transition-state theory on ωB97M-V//r2SCAN+rVV10 run on methylated a-SiO2 slab modeling SiOCH, bearing 2.8 Si-CH3 groups and 1.4 OH groups per nm², 1-octanethiol adsorbed, 2.90 nm² supercell, gas pressure 10 Pa (remark: not checked against measurements; one patch of a glass that a learned potential made; the slab may have a lower form) finished: log10(θ) at adsorption-desorption equilibrium for the intact molecule, 250 °C, reactions ignored = -6.7
transition-state theory on optB88-vdW//r2SCAN+rVV10 run on amorphous Al2O3 with 7.2 OH per nm², MoOCl4 adsorbed on a full inhibitor layer of acetic acid (bound by AcOH + OH* → C2H3O2* + H2O; 5.4 per nm²), 1.11 nm² cell, gas at 10 Pa (remark: not checked against measurements; one patch of a glass that a learned potential made; the reference layer relaxed to a lower form; the slab has a lower form; with estimated vibrations) finished: log10(θ) at adsorption-desorption equilibrium for the intact molecule, 400 °C, reactions ignored = -6.3